Calculations on Rb2Pd2S3 in #69 with G0W0 with spin-orbit coupling yield a calculated bandgap of 2.20 eV.
With HSE06, we obtain for Ti2WO7 in #11 a calculated bandgap of 0.00 eV.
Calculations on GaO in #58 with r²SCAN yield a calculated bandgap of 2.28 eV.
With HSE06, we obtain for Mg5Zn4O9 in #12 a calculated bandgap of 4.63 eV.
Calculations on SrCaCo(PO4)2 in #2 with r2SCAN+U yield a calculated bandgap of 3.62 eV.
Calculations on Sc15Hf11N27 in #156 with r2SCAN+rVV10 yield a calculated bandgap of 0.00 eV.
With HSE06, we obtain for Ta4VSb11O32 in P1 a calculated bandgap of 3.00 eV.
With HSE06, we obtain for Cu3MgCdIn3Si4S16 in #81 a calculated bandgap of 2.73 eV.
With r2SCAN+rVV10, we obtain for Ba4Bi3 in #220 a calculated bandgap of 0.00 eV.
Calculations on CuHfRuNb7O21 in #1 with HSE06 yield a calculated bandgap of 2.05 eV.
Calculations on InSbO2F4 in #14 with r2SCAN+rVV10 yield a calculated bandgap of 1.47 eV.
Measurements on Cu2CdSiS4 (orthorhombic, Pmn21) find a band gap of 2.45 eV. Calculations on Cu2CdSiS4 in #82 with HSE06 yield a calculated bandgap of 2.59 eV.
Calculations on RaHfN2 in #129 with DD-RSH-CAM with spin-orbit coupling yield a calculated bandgap of 2.30 eV.
With r2SCAN+rVV10, we obtain for In3GaSe3 in #58 a calculated bandgap of 0.53 eV.
With r²SCAN, we obtain for MnCo3Al2 in #123 a calculated bandgap of 0.00 eV.
In the lab, SrTa2O6 (orthorhombic, Pnma) shows a band gap of 4.4 eV. With r²SCAN, we obtain for SrTa2O6 in Pbcn a calculated bandgap of 4.89 eV.
With HSE06, we obtain for CaMg2Zn12GeF32 in #5 a calculated bandgap of 4.66 eV.
With HSE06, we obtain for Ca8Sb2Te5 in #63 a calculated bandgap of 1.64 eV.
With HSE06, we obtain for Cs2CuAsSe4 in I-4 a calculated bandgap of 1.66 eV.
As measured, Cs2TeI6 (Fm-3m) has an optical gap of 1.59 eV (approximate, UV-visible diffuse reflectance). With HSE06, we obtain for vacancy-ordered double perovskite Cs2TeI6 a calculated bandgap of 1.92 eV.
Calculations on ZnAl6As4Se4 in Pm with r2SCAN+rVV10 yield a calculated bandgap of 2.15 eV.
With GGA-PBEsol, we obtain for ordered Hf0.4Zr0.6Ge in #166 a calculated bandgap of 0.00 eV.
Calculations on TmAuS2 in R-3m with HSE06 (remark: 4f levels left out) yield a calculated bandgap of 2.74 eV.
With r2SCANh, we obtain for K4CuCl5 in #12 a calculated bandgap of 4.41 eV.
Experimentally, Sr2Ta2O7 (Cmcm) has a band gap of 4.6 eV (powder). With HSE06, we obtain for Sr2Ta2O7 in P21/c a calculated bandgap of 4.53 eV.
With HSE06+D3, we obtain for ordered CuIn0.5Al0.5Te2 in #121 a calculated bandgap of 1.31 eV.
Calculations on ZnGa2GeP4 in I-42m with HSE06 yield a calculated bandgap of 2.05 eV.
Calculations on ordered Cs3Ga0.5Al1.5AsSe3 in #4 with HSE06 yield a calculated bandgap of 2.44 eV.
With HSE06, we obtain for PbCeSi2O8 in #119 a calculated bandgap of 2.19 eV.
Calculations on CdFe16Ge7O32 in Cm with r2SCAN+U yield a calculated bandgap of 0.19 eV.
With r²SCAN, we obtain for HfNi4Pt in #216 a calculated bandgap of 0.00 eV.
With HSE06, we obtain for Cs3(H2S)3(SeH)2Br in #8 a calculated bandgap of 4.21 eV.